{"formula": "amorphous InGaZnO4", "case": "O atom (bonded to 1 In, 1 Ga and 2 Zn; 3.27 Å from the defect) at interstitial H (charge -1; as H on metal; nearest metals Zn at 1.6 Å, Ga at 1.9 Å, Zn at 2.7 Å, Zn at 3.0 Å and Zn at 3.6 Å)", "xc": "HSE06 on r2SCAN geometries", "remark": "such values missed their lab check; a learned potential made the glass; usually not the lowest form at this charge", "nuclear quadrupole coupling constant C_Q of ¹⁷O [MHz]": -3.05}